Ta2O5 (Pmmn), (010) surface, 19.7 Å film; HSE06@PBE; ionization energy 6.8 eV